(0001)-oriented K2Ta3Se6 surface (P-62m) by GGA-PBE => surface energy 0.27 J/m²
(1 0 2)-oriented RaPd2P2 surface (P4/nmm) by r²SCAN => surface energy 0.64 J/m²
(1 1 0)-oriented La2Ru surface (Pnnm) by GGA-PBE => surface energy 0.66 J/m²
(0 0 1)-oriented BaSc4Au3Pb surface (P4/nmm) by r²SCAN => surface energy 0.25 J/m²
Zr2Ir9Pt4Al5 (P4/mmm), (001) surface by r²SCAN => surface energy 2.34 J/m²
(0001)-oriented BiTeI surface (P3m1) by r²SCAN+rVV10 => surface energy 0.13 J/m²
(2 1 0)-oriented B2 LaZn surface by GGA-PBE => surface energy 0.93 J/m²
(0 0 1)-oriented Ti3N2S surface (P4/nmm) by r²SCAN => surface energy 0.13 J/m²
(1 0 0)-oriented NbRh surface (Pmma) by r²SCAN+rVV10 => surface energy 2.61 J/m²
SmRh (Pm-3m), (110) surface by GGA-PBE => surface energy 1.09 J/m²
(1 1 1)-oriented NbPt surface (Cmcm) by GGA-PBE => surface energy 1.85 J/m²
(1 1 1)-oriented L12 Pt3Zn surface by GGA-PBE => surface energy 1.36 J/m²
(0 1 0)-oriented ThNi surface (Cmcm) by r²SCAN+rVV10 => surface energy 1.21 J/m²
(3 1 1)-oriented PaN surface (Fm-3m) by GGA-PBE => surface energy 1.99 J/m²
(10-10)-oriented Zr2N2Se surface (P6_3/mmc), terminated at a different atomic plane by r²SCAN+rVV10 (remark: may be polar) => surface energy 2.17 J/m²
(1 1 2)-oriented Ta2Si surface (I4/mcm) by r²SCAN => surface energy 2.66 J/m²